DFT results

Ni2GeSi (Pmc21), +1.5% biaxial strain in the (001) plane by PET-MAD-S 1.6 (machine-learned potential) → energy difference ΔE with respect to the unstrained lattice 2.799 meV per atom, mean in-plane stress (negative in compression) 2.334 GPa